lead bismuth fluoride PbBiF₇ (P2₁, no. 4) by r2SCAN meta-GGA => E_form -2.32 eV/atom
intermetallic ZrNiRhIr (Pmmm, no. 47) by r2SCAN meta-GGA => E_form -0.65 eV/atom
CsTl3Br4 (Cmmm) by r2SCAN+rVV10 => E_form -1.18 eV/atom
LiAgCl2 (I-42d) by r2SCAN meta-GGA => E_form -1.33 eV/atom
Ca5LaGa6 (Cmmm) by r2SCAN meta-GGA => E_form -0.51 eV/atom
Ba3In2NpO9 (P-3m1) by r2SCAN+U => E_form -2.80 eV/atom
Ca2YCu9 (P63/mmc) by r2SCAN meta-GGA => E_form -0.13 eV/atom
lead magnesium manganese chloride PbMgMn₂Cl₈ (P2/m, no. 10) by r2SCAN+U+rVV10 => E_form -1.65 eV/atom
Sc3Zr13 (Amm2) by r2SCAN meta-GGA => E_form 0.07 eV/atom
Sc₄Ti₂N₃S₃ (C2/c, no. 15) by r2SCAN meta-GGA => E_form -1.99 eV/atom
ruthenium iridium silicide RuIr₃Si₂ (Pmc2₁, no. 26) by r2SCAN meta-GGA => E_form -0.50 eV/atom
palladium sulfide Pd₃S₄ (Fd-3m, no. 227) by r2SCAN meta-GGA => E_form -0.33 eV/atom
intermetallic ZrCuZn₅ (P4/mmm, no. 123) by r2SCAN meta-GGA => E_form -0.20 eV/atom
europium neptunium nitride EuNp₄N₅ (R-3m, no. 166) by r2SCAN meta-GGA => E_form -1.53 eV/atom
Pd5AuGe (P4/mmm) by r2SCAN meta-GGA => E_form -0.28 eV/atom
LaCu6Ga6 (Immm) by r2SCAN meta-GGA => E_form -0.28 eV/atom